One triplet O2 molecule in non-crystalline Na$_2$Si$_2$O$_5$ (at one cell's bottleneck, in a ring of 1 Na, 5 Si and 6 O atoms, centred 1.99 Å from the nearest atom of the undisturbed glass, closest contact O to Na 2.40 Å, at the transition state) was studied in r²SCAN+rVV10 (remark: a learned potential made the glass; bonds of the glass change; the search can miss sites where the gas takes an electron or reacts), where its harmonic wavenumber of the guest with the glass held still (highest mode) equals 1510 cm-1, its harmonic wavenumber of the guest with the glass held still (2nd highest mode) equals 270 cm-1, its harmonic wavenumber of the guest with the glass held still (3rd highest mode) equals 260 cm-1, its harmonic wavenumber of the guest with the glass held still (4th highest mode) equals 210 cm-1 and its harmonic wavenumber of the guest with the glass held still (5th highest mode) equals 180 cm-1. A nitrogen dopant on an oxygen site ($\mathrm{N_{O}}$) in tungstic oxide (WO$_3$) in P2$_1$/c, #14 (occupying the 4e lattice site, which has 2 tungsten nearest neighbours at 1.97 Å on average, with atoms exchanged with the pure elemental phases) was studied in r²SCAN with HSE06 band edges + a polaron self-interaction correction (remark: not checked against measurements), where its formation energy with Fermi level in mid gap equals 2.87 eV and its most stable charge with Fermi level in mid gap equals 4 e. The band of the symmetric Mo-O stretch of O bonded to In and Mo (one mode per cell) at the reacting site after the step MoO2Cl2 → MoO2Cl* + Cl* on clean bixbyite In$_2$O$_3$(111) (A$_{cell}$ = 1.8 nm²) was studied in DFT-PBEsol (remark: not checked against measurements; other bonds also changed, which the equation doesn't show; the product may have lower forms), where its infrared intensity (per cell, field normal to the surface) equals 92 km/mol. the attack of the HO$_2$⁻ anion on the Si-N bond of the silicon nitride model cluster Si(OH)F$_2$-NHSiH$_3$ in aqueous solution, cleaving it with the O-O bond of the anion preserved (3 additional explicit water molecules, 1 M etchant, associative mechanism) was studied in r²SCAN-D4/SMD//B3LYP-D4 (remark: this method missed its lab check; the change with temperature is unreliable; a deeper minimum may come first, from which it would be higher; ωB97M-V's Si-N barriers are far below those from measured etch rates), where its log10 of the Eyring rate per bond in s⁻¹ (80 °C, 1 mol/L of etchant) equals 7.0. An iron interstitial defect ($\mathrm{Fe_{i}}$) in hexagonal gallium(III) nitride (defect charge +3, spin moment 5 μ$_B$, concentration 1·10²⁰ cm⁻³, neglecting scattering by free electrons and holes) was studied in HSE06 (partly with r²SCAN force constants) + T-matrix and Boltzmann transport (remark: the same calculation in r2SCAN missed its lab check on dopants that give free carriers; the defect's scattering is probably a little low; leaves out scattering by the defect's spin or reorientation), where its mean phonon-defect scattering rate from the force-constant change alone (1 THz) equals 0.072 ns⁻¹, its mean phonon-defect scattering rate from the force-constant change alone (1.5 THz) equals 0.46 ns⁻¹, its mean phonon-defect scattering rate from the force-constant change alone (2 THz) equals 2.0 ns⁻¹, its mean phonon-defect scattering rate from the force-constant change alone (3 THz) equals 76 ns⁻¹, its mean phonon-defect scattering rate from the force-constant change alone (4 THz) equals 120 ns⁻¹ and its mean phonon-defect scattering rate from the force-constant change alone (6 THz) equals 140 ns⁻¹. Within r²SCAN+rVV10, the reaction P=O + HCl → P(Cl)-OH of one molecule with one P=O bond in borophosphosilicate glass with three B and two P to 14 Si (modelled as Si28B6P4O75) (at one 1.45 Å bond picked for a low transition state, with the attacked P bonded to 4 O, and the double bond's O to 1 P, with the molecule beside it, before it reacts) (remark: the glass is a bond-switching model) is found to have a Bader charge of the attacked P of 3.80 e, a Bader charge of the double bond's O of -1.45 e, a Bader charge of the molecule's Cl of -0.47 e and a Bader charge of the transferred H of 0.43 e. the intermediate in the aqueous cleavage of the Si-C bond of Si(OSiH3)(OH)2-CH3 (a cluster model of a low-k organosilicate) by NH2O⁻ (3 further explicit waters, etchant at 1 mol/L, associative path; at this point: adduct) was studied in ωB97M-V/SMD//B3LYP-D4, where its Si-C Wiberg bond order (bond to the leaving group) equals 0.75, its intrinsic atomic orbital charge on the central Si equals 1.76 e and its intrinsic atomic orbital charge on the leaving C equals -0.93 e. the aqueous Si(OH)$_3$-OSi(OSiH$_3$)$_3$ + HF$_2$⁻ reaction (Si–O cleavage, SiO$_2$ cluster model) (3 additional explicit water molecules, 1 M etchant, associative mechanism) was studied in B3LYP-D4/C-PCM (remark: this method missed its lab check), where its Gibbs energy rise at 25 °C (between the two points that set ωB97M-V's barrier) equals 59.1 kJ/mol. Al(CH$_3$CH(CH$_2$)CH$_3$)Cl* → AlCl* + CH$_3$CH(CH$_2$)CH$_3$* on the Al-terminated D0_23-ZrAl$_3$(110) surface was studied in harmonic transition-state theory on rev-vdW-DF2 (remark: this method missed its lab check on barriers), where its log10 of the forward rate constant in s⁻¹ (200 °C) equals 6.3, its log10 of the forward rate constant in s⁻¹ (300 °C) equals 7.3, its log10 of the forward rate constant in s⁻¹ (400 °C) equals 8.1 and its log10 of the backward rate constant in s⁻¹ (300 °C, per site at unit coverages) equals 10.5. Within RPBE on rescaled r²SCAN geometries, an excess oxygen atom in a-TaB$_2$ (in one cell, at the most stable site, with nearby atoms B 1.49, Ta 2.07, Ta 2.14, Ta 2.17 Å away, without zero-point energy) (remark: not checked against measurements; a most stable site has a host atom moved to another place, and a lower one may have been missed; a learned potential made the glass) is found to have a solution energy at the most stable site (per atom, from triplet O2 gas) of -1.65 eV. A platinum interstitial defect ($\mathrm{Pt_{i}}$) in sapphire (aluminium oxide) (charge +1, spin 1/2, about C1 symmetry, nucleus: O with 3 Al at 1.86 to 1.94 Å and 1 Pt at 2.02 Å, 2.02 Å from the atom with the most spin) was studied in DFT-HSE06, where its principal ¹⁷O hyperfine value (smallest in size) equals -24.2 MHz, its principal ¹⁷O hyperfine value (middle in size) equals -24.4 MHz, its principal ¹⁷O hyperfine value (largest in size) equals -73.6 MHz and its core-polarization part of the isotropic ¹⁷O hyperfine coupling equals 12.6 MHz. Within HSE06-D3(BJ) on r²SCAN+rVV10 geometries, an antiparallel bilayer made of MgCl$_2$ lying on ZrS$_2$, stacked midway between the AbC AcB and AbC BaC configurations (stacking listed bottom to top, anions in uppercase, layers strained to a common in-plane lattice constant) (remark: not checked against measurements) is found to have an electrostatic potential step (vacuum above minus below) of 61.1 mV. Within r²SCAN-D4//ωB97X-D3(BJ), the gas-phase ion-pair formation e⁻ + Nb(tBu)Cl4 → NbCl4⁻ + tBu⁺ + e⁻ (remark: not checked against measurements) is found to have a thermochemical threshold energy at 0 K of 5.47 eV. Within harmonic transition-state theory on RPBE//rev-vdW-DF2, the surface reaction Al(CH$_3$)$_2$Cl* + NiCl$_2$* ⟶ Al(CH$_3$)$_2$Cl$_2$* + NiCl* on the Al/Ni-terminated NiAl(110) slab (remark: further bonds break past the saddle) is found to have a log10 of the forward rate constant in s⁻¹ (200 °C, per site at unit coverages) of 8.3, a log10 of the forward rate constant in s⁻¹ (300 °C, per site at unit coverages) of 9.0, a log10 of the forward rate constant in s⁻¹ (400 °C, per site at unit coverages) of 9.5 and a log10 of the backward rate constant in s⁻¹ (300 °C, per site at unit coverages) of 8.8. Within HSE06 on r²SCAN geometries, an extra Ag atom in organosilicate glass (SiCOH) with one methyl group to each Si (charge state q = +1, arithmetic mean over cells) (remark: not checked against measurements; the glass is a bond-switching model; a lower path may be missing) is found to have a barrier to migrate 10 Å from its lowest site of 0.65 eV. The band of the antisymmetric Si-N stretch of NH bonded to two Si (mixed with the bend of NH bonded to two Si; 9 modes per cell) on β-Si3N4(0001) with 6.0 Cl and 6.0 NH per nm² (A$_{cell}$ = 1.5 nm²) was studied in DFT-PBEsol, where its mean length of the stretching bonds equals 1.699 Å. Within DFT-HSE06, Cu on Y's site in cubic Y2O3 in Ia-3 (charge +2, spin 1, on the Y site with 6 O at a mean 2.28 Å, about C1 symmetry, nucleus: Y with 6 O at 2.18 to 2.36 Å, 2.27 Å from the atom with the most spin) (remark: hardly checked against measurements for such a metal; a lower, rearranged state exists; the isotropic part lacks core polarization) is found to have an isotropic ⁸⁹Y hyperfine coupling a of 5.50 MHz and an axial ⁸⁹Y hyperfine coupling b (A∥ = a + 2b) of -1.08 MHz. A Ga atom (in C2H6Ga; bonded to 2 C, and to As of the surface) of reacted GaMe3 (split into C2H6Ga (on As) and CH3 (on Ga)) on bare In0.5Ga0.5As(110) (coverage 0.69 per nm²) was studied in HSE06 ΔSCF on r²SCAN+rVV10 geometries (remark: not checked against measurements; the alloy is an ordered stand-in; other products may be lower), where its core-level Ga 2p3/2 binding-energy shift (relative to Ga bonded to 3 C in gaseous GaMe3) equals -0.85 eV. Cu on Zn's site next to a vacancy of O in wurtzite ZnO in P63mc (charge 0, spin 1/2, about Cs symmetry, nucleus: O with 4 Zn at 1.97 to 2.01 Å, 3.12 Å from the atom with the most spin) was studied in r²SCAN on HSE06 geometries (remark: this charge is never the stable one; in a test radical the isotropic part was over 25% off the all-electron value), where its isotropic ¹⁷O hyperfine coupling a equals -5.86 MHz and its axial ¹⁷O hyperfine coupling b (A∥ = a + 2b) equals -2.09 MHz. Within G0W0@ωB97X-D3(BJ)//ωB97X-D3(BJ), gaseous Zr(SH) (name: (sulfanyl)zirconium) (remark: not checked against measurements; a ground state's spin is unsure) is found to have a binding energy of occupied level 1 (counted from the highest, with levels of like energy grouped) of 6.6 eV, a binding energy of occupied level 2 (counted from the highest, with levels of like energy grouped) of 6.8 eV, a binding energy of occupied level 3 (counted from the highest, with levels of like energy grouped) of 6.8 eV, a binding energy of occupied level 4 (counted from the highest, with levels of like energy grouped) of 9.3 eV, a binding energy of occupied level 5 (counted from the highest, with levels of like energy grouped) of 10.0 eV and a binding energy of occupied level 6 (counted from the highest, with levels of like energy grouped) of 13.2 eV. A Ga atom (bonded to 4 O; 3.02 Å from the defect) at interstitial H (charge -1; as a hydroxyl; nearest metals Ga at 2.3 Å, Zn at 2.6 Å, Ga at 2.6 Å, In at 2.8 Å and Zn at 2.9 Å) in amorphous In-Ga-Zn-O (In:Ga:Zn = 1:4:1) was studied in DFT-r2SCAN (remark: not checked against measurements; a learned potential made the glass; metals trap two of the electrons, and in HSE06 such forms are almost never as stable as charge +1; includes a lasting rearrangement of the glass; without the cell's charged background, about 0.2 eV higher per unit of positive charge; with the core hole its sign may differ), where its initial-state Ga 1s binding-energy shift (relative to its element's mean in the defect-free film) equals 0.00 eV and its initial-state Ga 1s binding-energy shift (relative to the same atom without the defect) equals 0.17 eV. Within DD-RSH-CAM + a hydrogenic model with r²SCAN's band mass, a hafnium dopant on a strontium site ($\mathrm{Hf_{Sr}}$) in Aurivillius-phase SBT in Cmc2$_1$, #36 (remark: spin-orbit coupling matters here, and is left out; less sure for a partly filled d or f shell) is found to have a transition level above valence band (+2/+1) of 4.43 eV, a transition level below conduction band (+2/+1) of 0.00 eV, a transition level above valence band (+1/0) of 4.43 eV and a transition level below conduction band (+1/0) of 0.00 eV. An O atom (bonded to 4 In at 2.09 to 2.34 Å) in amorphous InZnO_x (In/Zn = 5/1) (melt-quench model no. 3, without defects) was studied in LAK on r²SCAN geometries (remark: such values missed their lab check; a learned potential made the glass), where its quadrupole coupling C_Q of ¹⁷O equals 2.51 MHz. A Zn atom (bonded to 4 O at 1.94 to 2.05 Å) in amorphous GaZnO_x (Ga/Zn = 2/1) (melt-quench model no. 5, without defects) was studied in LAK on r²SCAN geometries (remark: such values missed their lab check; a learned potential made the glass), where its quadrupole coupling C_Q of ⁶⁷Zn equals -21.1 MHz.